First-principles data

r2SCAN+rVV10 run on alpha-cristobalite SiO₂ (101) surface carrying 4.9 × 10¹⁴ single silanols/cm², band of the O-H stretch of weakly hydrogen-bonded OH bonded to Si (2 modes per cell) at the reacting site before the step O-HfCl3* + H2O2 → O-HfCl2(OOH)* + HCl (earlier: HfCl4 binds at O-H and loses Cl as HCl), 1.6 nm² supercell (remark: not checked against measurements) finished: IR intensity per cell with the field normal to the surface = 80 km/mol
HISS + transition-state theory with a kT/h prefactor run on near-interface C dangling bond (top-layer C_Si, three C–C back bonds) in model 4 of polar-face 4H-SiC/SiO₂, 0.9 Å into the 4H-SiC from interface 1, the Si face, (0001), of 4H-SiC against SiO2, total charge 0, reaction: C-Cl + H2O → C-OH + HCl (remark: one path at one site in one model; the bonds that change differ from those named; not checked against measurements) finished: log₁₀ of the forward reaction rate (s⁻¹) including zero-point energy at 125 °C = -20.1, log₁₀ of the forward reaction rate (s⁻¹) including zero-point energy at 400 °C = -6.4, decadic logarithm of the ZPVE-corrected rate constant of the reverse reaction in s⁻¹ at 125 °C = -17.3, decadic logarithm of the ZPVE-corrected rate constant of the reverse reaction in s⁻¹ at 400 °C = -4.8
RPBE//rev-vdW-DF2 run on SiH₃N(CH₃)₂ on Si-terminated C54 TiSi₂(111) with 10.3 preadsorbed Cl atoms per nm², 1.36 nm² surface supercell (remark: the same calculation in rev-vdW-DF2 missed its lab check on clean surfaces; the surface itself rearranges; the layer rearranges into a lower form than its reference; it may split as it lands; the layer has a lower arrangement that the search missed; may include a further rebuilding of the surface) finished: energy of adsorption (negative = exothermic) = 0.51 eV
rev-vdW-DF2 run on HCOO adsorbed on Ir(211) with a precoverage of 1.8 CH₂CHCH₂ nm⁻², 1.09 nm² surface supercell finished: net Bader charge of the adsorbate = -0.55 e, adsorption-induced work function shift Δφ = -0.10 eV, harmonic ν_max of the adsorbate = 2970 cm⁻¹